Computed values

crystal, system, theory, remark, result
Si, "substitutional Au dopant adjacent to Cr at an interstitial site, charge 0, spin 3/2, about C3v symmetry, nucleus: Si with 4 Si at 2.32 to 2.35 Å, 4.83 Å from the atom with the most spin, mean of 3 alike", DD-PBE0 on HSE06 geometries, may be spin-contaminated; sensitive to the k-mesh; the isotropic part lacks core polarization, isotropic ²⁹Si hyperfine coupling a -9.36 MHz; axial ²⁹Si hyperfine coupling b (A∥ = a + 2b) -0.33 MHz
a-InGaO (In:Ga = 3:1), "O atom (neighbours Ga at 1.86 Å (which has 3 O), In at 2.13 Å (5 O), In at 2.21 Å (5 O); 1.88 Å from the defect) at an O vacancy with one H 3.6 Å away (charge -1; as H on metal; the missing O was bonded to 3 In and 1 Ga; the metals nearest to the vacant site are Ga at 1.3 Å, In at 1.7 Å, In at 2.6 Å, In at 2.6 Å and In at 3.7 Å)", HSE06 ΔSCF on r2SCAN geometries, "not checked against measurements; a learned potential made the glass; metals trap two of the electrons, and in HSE06 such forms are almost never as stable as charge +1; without the cell's charged background, about 0.2 eV higher per unit of positive charge", core-level O 1s binding-energy shift (relative to its element's mean in the defect-free film) -0.62 eV
HCOOH* decomposition to HCOO* + H* over Ir(111) in the presence of coadsorbed ethylcyclopentadienyl (EtCp) at 1.9 nm⁻², 1.61 nm² of surface per periodic cell, rev-vdW-DF2, not checked against measurements, reaction energy (each species adsorbed separately) -0.53 eV
uncovered amorphous InGaZnO₄, "band of the antisymmetric Al-C stretch of CH3 bonded to Al (mixed with the skeletal bend at Al bonded to two C and two O; one mode per cell) at the reacting site before the step AlMe2* → AlMe* + Me* (earlier: AlMe3 monomer dissociates at its bond to Me), cell covering 1.2 square nanometres", r2SCAN+rVV10, "one small patch, and a learned potential made the glass", mean length of the stretching bonds 1.971 Å; Cartesian force constant between the bond's two atoms (along the bond) 11.0 eV/Å²; share of the named motion in the band 46 %